Computed values

NaIn (Fd-3m), +1.2% biaxial strain in the (001) plane; PBEsol; lowest optical phonon at the zone centre (negative if imaginary): 96.28 cm⁻¹; electrons' mean free path at 300 K: 12.07 nm